Calculated properties

CsErZnTe3 [Cmcm]
functional: r²SCAN+rVV10
electron density-of-states effective mass: 1.2 m₀
effective density of states in the conduction band at room temperature: 3.4e+19 cm^-3
energy difference between the first and second conduction bands: 0.26 eV
hole effective mass mh*: 0.44 m₀
effective hole mass for density of states calculations: 0.73 m₀
300 K effective density of valence-band states NV: 1.6e+19 cm^-3

BaAg2SiSe2S2 [C2, #5]
functional: r²SCAN+rVV10
electron density-of-states effective mass: 0.26 m₀
effective density of states in the conduction band at room temperature: 3.4e+18 cm^-3
energy difference between the first and second conduction bands: 1.45 eV
hole effective mass mh*: 0.42 m₀
effective hole mass for density of states calculations: 0.43 m₀
300 K effective density of valence-band states NV: 7.1e+18 cm^-3

Hf2O(AsO4)2 [C2/m]
functional: DFT (r2SCAN)
electron density-of-states effective mass: 0.63 m₀
effective density of states in the conduction band at room temperature: 1.3e+19 cm^-3
energy difference between the first and second conduction bands: 0.64 eV
hole effective mass mh*: 4.1 m₀
effective hole mass for density of states calculations: 6.4 m₀
300 K effective density of valence-band states NV: 4e+20 cm^-3

RbHgPuS3 [Cmcm, #63]
functional: r²SCAN+rVV10
electron density-of-states effective mass: 5.3 m₀
effective density of states in the conduction band at room temperature: 3e+20 cm^-3
spacing of the two lowest conduction bands in the spin channel of the CBM: 0.08 eV
energy separation to the opposite-spin conduction band minimum: 0.19 eV
hole effective mass mh*: 3.4 m₀
effective hole mass for density of states calculations: 2.4 m₀

Mn3O2(BO3) [Pbam, #55]
functional: r²SCAN+U
electron density-of-states effective mass: 4.3 m₀
effective density of states in the conduction band at room temperature: 2.2e+20 cm^-3
spacing of the two lowest conduction bands in the spin channel of the CBM: 0.00 eV
hole effective mass mh*: 11 m₀
effective hole mass for density of states calculations: 9.9 m₀
300 K effective density of valence-band states NV: 7.8e+20 cm^-3

KAgIBr6 [P1, #1]
functional: r²SCAN+rVV10
electron density-of-states effective mass: 4.3 m₀
effective density of states in the conduction band at room temperature: 2.2e+20 cm^-3
spacing of the two lowest conduction bands in the spin channel of the CBM: 1.00 eV
hole effective mass mh*: 0.71 m₀
effective hole mass for density of states calculations: 3.9 m₀
300 K effective density of valence-band states NV: 1.9e+20 cm^-3

C5H5NCl2 [P21/m]
functional: r²SCAN+rVV10
electron density-of-states effective mass: 5.5 m₀
effective density of states in the conduction band at room temperature: 3.2e+20 cm^-3
energy difference between the first and second conduction bands: 0.08 eV
hole effective mass mh*: 4.7 m₀
effective hole mass for density of states calculations: 8.1 m₀
300 K effective density of valence-band states NV: 5.8e+20 cm^-3

PdSO4 [C2/c]
functional: DFT (r2SCAN)
electron density-of-states effective mass: 4.1 m₀
effective density of states in the conduction band at room temperature: 2.1e+20 cm^-3
energy difference between the first and second conduction bands: 0.34 eV
hole effective mass mh*: 5.1 m₀
effective hole mass for density of states calculations: 5.8 m₀
300 K effective density of valence-band states NV: 3.5e+20 cm^-3

C8H20Cl2CoN4O4 [P-1, #2]
functional: r²SCAN+rVV10
electron density-of-states effective mass: 10 m₀
effective density of states in the conduction band at room temperature: 8.1e+20 cm^-3
spacing of the two lowest conduction bands in the spin channel of the CBM: 1.39 eV
energy separation to the opposite-spin conduction band minimum: 1.90 eV
effective hole mass for density of states calculations: 14 m₀
300 K effective density of valence-band states NV: 1.4e+21 cm^-3

CsYBe2F8 [R32]
functional: DFT (r2SCAN)
electron density-of-states effective mass: 0.71 m₀
effective density of states in the conduction band at room temperature: 1.5e+19 cm^-3
energy difference between the first and second conduction bands: 0.92 eV
hole effective mass mh*: 21 m₀
effective hole mass for density of states calculations: 29 m₀
300 K effective density of valence-band states NV: 3.9e+21 cm^-3

Cs2LaUSe4 [P2/m]
functional: r²SCAN+rVV10
electron density-of-states effective mass: 0.46 m₀
effective density of states in the conduction band at room temperature: 7.9e+18 cm^-3
spacing of the two lowest conduction bands in the spin channel of the CBM: 0.03 eV
energy separation to the opposite-spin conduction band minimum: 0.20 eV
hole effective mass mh*: 2.9 m₀
effective hole mass for density of states calculations: 2.5 m₀

Rb5TlI6 [C2/m]
functional: r²SCAN+rVV10
electron density-of-states effective mass: 1.5 m₀
effective density of states in the conduction band at room temperature: 4.4e+19 cm^-3
energy difference between the first and second conduction bands: 0.24 eV
hole effective mass mh*: 6.2 m₀
effective hole mass for density of states calculations: 6.3 m₀
300 K effective density of valence-band states NV: 4e+20 cm^-3

LaMg3P3 [R-3, #148]
functional: DFT (r2SCAN)
electron density-of-states effective mass: 2.9 m₀
effective density of states in the conduction band at room temperature: 1.2e+20 cm^-3
energy difference between the first and second conduction bands: 0.35 eV
hole effective mass mh*: 0.56 m₀
effective hole mass for density of states calculations: 0.67 m₀
300 K effective density of valence-band states NV: 1.4e+19 cm^-3

AgPuF5 [C2/c]
functional: DFT (r2SCAN)
electron density-of-states effective mass: 13 m₀
effective density of states in the conduction band at room temperature: 1.1e+21 cm^-3
spacing of the two lowest conduction bands in the spin channel of the CBM: 0.00 eV
energy separation to the opposite-spin conduction band minimum: 1.07 eV
hole effective mass mh*: 10 m₀
effective hole mass for density of states calculations: 5.9 m₀

K2PtH6 [Fm-3m]
functional: DFT (r2SCAN)
electron density-of-states effective mass: 1.2 m₀
effective density of states in the conduction band at room temperature: 3.2e+19 cm^-3
energy difference between the first and second conduction bands: 2.84 eV
hole effective mass mh*: 4.2 m₀
effective hole mass for density of states calculations: 23 m₀
300 K effective density of valence-band states NV: 2.8e+21 cm^-3

K2SrFeO4 [I-4, #82]
functional: r²SCAN+U
electron density-of-states effective mass: 12 m₀
effective density of states in the conduction band at room temperature: 1e+21 cm^-3
spacing of the two lowest conduction bands in the spin channel of the CBM: 0.00 eV
hole effective mass mh*: 11 m₀
effective hole mass for density of states calculations: 16 m₀
300 K effective density of valence-band states NV: 1.7e+21 cm^-3